DFT results

Crystal & Symmetry & System & Functional & Remark & Result \\
\hline
CoPdF6 & R-3 & - & r2SCAN+U & - & formation energy -1.84 eV/atom \\
C1 Mn1 N2 & No. 166 & 600 K & r2SCAN & - & lattice thermal conductivity (a) 3.5 W/(m K); lattice thermal conductivity (b) 3.5 W/(m K); lattice thermal conductivity (c) 5.7 W/(m K) \\
D019 LaAl$_3$ & - & - & r2SCAN & - & superconducting temperature at other mu star (0.10) 0.00 K; superconducting temperature at other mu star (0.16) 0.00 K \\
BaZn2(AsO4)2 & R-3 & - & r2SCAN & - & rms displacement along one axis at 298 K (Ba) 0.109 Å; rms displacement along one axis at 298 K (Zn) 0.089 Å; rms displacement along one axis at 298 K (As) 0.074 Å; rms displacement along one axis at 298 K (O) 0.097 Å \\
V2O3(SeO4)2 & C2/c & - & r2SCAN & - & vibrational free energy (50 K) 79 meV/atom; vibrational free energy (100 K) 78 meV/atom; vibrational free energy (200 K) 69 meV/atom; vibrational free energy (298 K) 53 meV/atom; vibrational free energy (600 K) -28 meV/atom; vibrational free energy (1000 K) -188 meV/atom \\
N2 Ti1 Zr1 & No. 166 & - & r2SCAN & - & compliances at 0 K (S11 + S12) 2.18 1/TPa; compliances at 0 K (S13) -0.85 1/TPa; compliances at 0 K (S33) 2.85 1/TPa \\
Li2 O11 Ta4 & No. 167 & - & r2SCAN & - & volume 12.0 Å³/atom \\
F1 P1 Sr1 Zn1 & No. 129 & - & r2SCAN with spin–orbit coupling & The undoped crystal's own electrons and holes change the coefficient by 10 μV/K or more up to 10¹⁸ per cm³ at 900 K, and the second set's often at heavier doping and lower temperature too. Those values hang on the gap, and on giving electrons and holes the same relaxation time. r2SCAN usually makes a gap too narrow. HSE06 gives these bands a gap of 1.69 eV & undoped carriers of each sign (600 K) 9e+14 per cm³; undoped carriers of each sign (900 K) 7.1e+16 per cm³ \\
O1 Zn1 & No. 156 & - & r2SCAN & - & elastic constant (C11) 210 GPa; elastic constant (C12) 132 GPa; elastic constant (C13) 111 GPa; elastic constant (C33) 228 GPa; elastic constant (C44) 36.7 GPa; elastic constant (C14) 0.0 GPa \\
Ba1 F5 Rh1 & No. 19 & 600 K & r2SCAN & - & frequency below which heat is carried (50%) 42 cm-1; frequency below which heat is carried (90%) 115 cm-1 \\
Ir1 Lu6 O12 & No. 148 & 600 K & r2SCAN & - & lattice thermal conductivity within one 100 nm grain (a) 1.7 W/(m K); lattice thermal conductivity within one 100 nm grain (b) 1.7 W/(m K); lattice thermal conductivity within one 100 nm grain (c) 2.1 W/(m K) \\
Ba3CrN3 & P63/m & - & r2SCAN & may be too low, without LO-TO splitting & highest phonon frequency 851 cm-1 \\